{"compound": "UCo4Ga", "space_group": "F-43m", "method": "DFT-LDA", "formation energy per atom [eV atom⁻¹]": -0.2}
{"compound": "tetragonal Pt2CoNiAl4", "space_group": "P4mm, No. 99", "method": "PET-OMat-S (machine-learned potential)", "elastic stiffness constant C44 [GPa]": 84.08, "VRH Poisson's ratio": 0.371, "longitudinal sound speed in the polycrystalline material [km s⁻¹]": 4.978, "aggregate shear-wave velocity V_S [km s⁻¹]": 2.253, "Debye characteristic temperature from elastic data [K]": 319.6}
{"compound": "monoclinic GaBiS", "space_group": "C2/m, No. 12", "method": "rev-vdW-DF2", "cell volume per atom [Å³ per atom]": 27}
{"compound": "cubic BeCu3O4", "space_group": "P-43m, No. 215", "method": "AM05", "average DOS within approximately ±0.2 eV of the Fermi level [states/eV per atom]": 0.702}
{"compound": "ZrTa2Fe3", "space_group": "P4/mmm", "system": "spins ferromagnetic", "method": "TM", "remark": "doubtful: it includes the strain energy of another functional's geometry", "formation energy per atom [eV atom⁻¹]": -0.2}
{"compound": "RbErS2", "space_group": "P63/mmc", "method": "HSE", "highest spin magnetic moment among all atomic sites [μB]": 2.997}
{"compound": "tetragonal CoMgGe", "space_group": "P4/nmm, No. 129", "method": "r²SCAN", "average DOS within approximately ±0.2 eV of the Fermi level [states/eV per atom]": 0.492}
{"compound": "CaZn2S3", "space_group": "C2/m", "method": "HLE16", "reciprocal of the direction-averaged inverse hole effective mass [m0]": 0.785}
{"compound": "trigonal Zr3TaSn2", "space_group": "P-3m1, No. 164", "method": "r²SCAN", "cell volume per atom [Å³ per atom]": 21}
{"compound": "Ga2Te3", "space_group": "P61", "method": "PET-OMat-S (machine-learned potential)", "cell volume per atom [Å³ per atom]": 33}
{"compound": "cubic Ca2CoPO6", "space_group": "Fm-3m, No. 225", "method": "MACE-MPA-0 (machine-learned potential)", "cell volume per atom [Å³ per atom]": 10}
{"compound": "TaS2", "space_group": "R-3m", "system": "+3.6% uniaxial strain along [11-20]", "method": "SCAN+rVV10", "average DOS within approximately ±0.2 eV of the Fermi level [states/eV per atom]": 0.531}